According to RPBE, a single phosphorus atom on the (111) face of nickel has a shortest adatom–Ni bond length at the global-minimum site of 2.15 Å, an adsorption height at the most stable site, measured from the clean surface's topmost atom of 1.62 Å, a Bader charge at the most stable site of -0.12 e, a Hirshfeld spin moment (absolute value) of the adsorbed atom at its global-minimum adsorption site of 0.01 μ_B and a ΔE(hcp − fcc) of 0.013 eV.
According to RPBE, a single Cu adatom on two layers of pseudomorphic Ni on Co(0001) (remark: the added element's arrangement is assumed) has a minimum adatom–Ni distance at the TS of the lowest-barrier hop of 2.35 Å, an adatom height at the transition state of the easiest hop, relative to the clean surface's outermost atom of 1.89 Å, a net atomic charge from Bader analysis at the saddle of the easiest hop of 0.08 e and an abs(m_s) of the adatom from Hirshfeld partitioning, saddle point of the lowest-barrier hop of 0.05 μ_B.
At the r2SCAN+rVV10 level, a single Cu adatom on W(110) with Ni in a quarter of its top layer (remark: the added element's arrangement is assumed) shows a shortest adatom–Ni bond length at the global-minimum site of 2.33 Å, an adsorption height at the most stable site, measured from the clean surface's topmost atom of 1.60 Å, a Bader charge at the most stable site of -0.22 e and a Hirshfeld spin moment (absolute value) of the adsorbed atom at its global-minimum adsorption site of 0.00 μ_B.
At the r2SCAN+rVV10 level, an isolated Ru adatom on the bare NiAl(110) surface shows a minimum adatom–Ni distance at the TS of the lowest-barrier hop of 2.28 Å, an adatom height at the transition state of the easiest hop, relative to the clean surface's outermost atom of 1.67 Å, a net atomic charge from Bader analysis at the saddle of the easiest hop of -0.69 e and an abs(m_s) of the adatom from Hirshfeld partitioning, saddle point of the lowest-barrier hop of 2.13 μ_B.